First-principles data

[r2SCAN+rVV10] CaZn (Cmcm): total magnetic moment per atom = 0.0 μ_B/atom
[r2SCAN+rVV10] BaPH (P2_1/m): total magnetic moment per atom = 0.0 μ_B/atom
[r2SCAN+rVV10] Cu2MnTe2 (C2/c): total magnetic moment per atom = 0.0 μ_B/atom
[r2SCAN+U] Tl3MnI5 (I4/mcm): total magnetic moment per atom = 0.0 μ_B/atom
[DFT (PBE)] Na5Hg3 (I4/mcm): total magnetic moment per atom = 0.0 μ_B/atom
[DFT (r2SCAN)] NaRuIrO6 (P312): total magnetic moment per atom = 0.0 μ_B/atom
[r2SCAN+U] MnO (I-43d): total magnetic moment per atom = 0.0 μ_B/atom
[DFT (r2SCAN)] CaGaSi (P-6m2): total magnetic moment per atom = 0.0 μ_B/atom
[DFT (PBE)] ullmannite-type PdSbTe: total magnetic moment per atom = 0.0 μ_B/atom
[r2SCAN+U] PmNiO3 (Pnma) (remark: 4f moments left out): total magnetic moment per atom = 0.2 μ_B/atom
[r2SCAN+U] Li5Fe4O9 (C2/m): total magnetic moment per atom = 0.0 μ_B/atom
[DFT (r2SCAN)] Li4AuAs2 (C2/m): total magnetic moment per atom = 0.0 μ_B/atom
[r2SCAN+rVV10] PbS2O6 (R-3): total magnetic moment per atom = 0.0 μ_B/atom
[DFT (r2SCAN)] Cs2OsO5 (P6_3/mmc): total magnetic moment per atom = 0.0 μ_B/atom
[r2SCAN+rVV10] CsGeBi (P6_3mc): total magnetic moment per atom = 0.0 μ_B/atom
[DFT (PBE)] orthorhombic CaHfO3 (Pnma): total magnetic moment per atom = 0.0 μ_B/atom